First-principles data

Crystal & Space group & Case & Functional & Remark & Result \\
\hline
β-Ga2O3 & #12 & phosphorus-on-oxygen substitution (PO), O site with Ga coordination number 3 and average bond distance 1.91 Å, supercell moment 0 μB for charge +1, 1 μB for charge 0, metastable atomic arrangement for charge +1 & hybrid DFT (HSE06) & a lower electronic state was found; one charge is never the lowest (negative U); from an extrapolated curve; such values missed their lab check & reorganization energy in charge state 0, from the optimized geometry of charge state +1 2.23 eV \\
C & #227 & substitutional indium atom (InC), total magnetization (μB): 2 for q = +1, 1 for q = 0 & DD-r2SCAN & such values missed their lab check & reorganization energy in charge state +1, from the optimized geometry of charge state 0 0.18 eV; electron–phonon coupling strength (Huang–Rhys factor) in charge state +1, from the geometry of charge state 0 2.6; effective mode energy in charge state +1, one-dimensional +1/0 configuration coordinate 67 meV; reorganization energy in charge state 0, from the optimized geometry of charge state +1 0.21 eV; electron–phonon coupling strength (Huang–Rhys factor) in charge state 0, from the geometry of charge state +1 2.7; effective mode energy in charge state 0, one-dimensional +1/0 configuration coordinate 78 meV \\
GaInO4Zn & #10 & interstitial fluorine atom adjacent to an interstitial fluorine atom (F(i)–F(i)), no cation disorder, net spin moment 0 μB in charge state 0 and 1 μB in charge state -1, charge state 0 being a metastable configuration & hybrid DFT (HSE06) & a lower electronic state was found; it has rearranged away from the named sites; one charge is never the lowest (negative U); from an extrapolated curve; such values missed their lab check & reorganization energy in charge state -1, from the optimized geometry of charge state 0 6.14 eV \\
rutile (O2Ti) & - & manganese-on-titanium substitution (MnTi), total magnetization (μB): 4 for q = -1, 5 for q = -2 & DFT (r2SCAN) & depends on the cell's size; from an extrapolated curve; such values missed their lab check & reorganization energy in charge state -2, from the optimized geometry of charge state -1 0.83 eV; electron–phonon coupling strength (Huang–Rhys factor) in charge state -2, from the geometry of charge state -1 18 \\
Si2N2O & Cmc21 & Bi on Si's site, net spin 0 μB at charge +1 and 1 μB at charge 0 & HISS & such values missed their lab check & reorganization energy in charge state +1, from the optimized geometry of charge state 0 1.37 eV; electron–phonon coupling strength (Huang–Rhys factor) in charge state +1, from the geometry of charge state 0 52; effective mode energy in charge state +1, one-dimensional +1/0 configuration coordinate 23 meV; reorganization energy in charge state 0, from the optimized geometry of charge state +1 1.37 eV; electron–phonon coupling strength (Huang–Rhys factor) in charge state 0, from the geometry of charge state +1 46; effective mode energy in charge state 0, one-dimensional +1/0 configuration coordinate 25 meV \\
Si & - & substitutional tellurium atom adjacent to an interstitial carbon atom (Te(Si)–C(i)), total magnetization (μB): 1 for q = +1, 0 for q = 0 & hybrid DFT (HSE06) & such values missed their lab check & reorganization energy in charge state +1, from the optimized geometry of charge state 0 0.10 eV; electron–phonon coupling strength (Huang–Rhys factor) in charge state +1, from the geometry of charge state 0 3.8; effective mode energy in charge state +1, one-dimensional +1/0 configuration coordinate 27 meV; reorganization energy in charge state 0, from the optimized geometry of charge state +1 0.10 eV; electron–phonon coupling strength (Huang–Rhys factor) in charge state 0, from the geometry of charge state +1 3.7; effective mode energy in charge state 0, one-dimensional +1/0 configuration coordinate 27 meV \\
zinc-blende CdTe & F-43m & Sb on Cd's site, net spin 1 μB at charge +2 and 0 μB at charge +1 & hybrid DFT (HSE06) & such values missed their lab check & reorganization energy in charge state +2, from the optimized geometry of charge state +1 0.21 eV; electron–phonon coupling strength (Huang–Rhys factor) in charge state +2, from the geometry of charge state +1 15; effective mode energy in charge state +2, one-dimensional +2/+1 configuration coordinate 12 meV; reorganization energy in charge state +1, from the optimized geometry of charge state +2 0.24 eV; electron–phonon coupling strength (Huang–Rhys factor) in charge state +1, from the geometry of charge state +2 17; effective mode energy in charge state +1, one-dimensional +2/+1 configuration coordinate 13 meV \\
HfO4Zr & #7 & nitrogen-on-oxygen substitution (NO), on the O sublattice with 2 Hf and 1 Zr neighbours, average bond length 2.11 Å, total magnetization 0 μB for q = +1 and 1 μB for q = 0 & DD-r2SCAN & a lower electronic state was found; one charge is never the lowest (negative U); from an extrapolated curve; such values missed their lab check & reorganization energy in charge state 0, from the optimized geometry of charge state +1 4.56 eV \\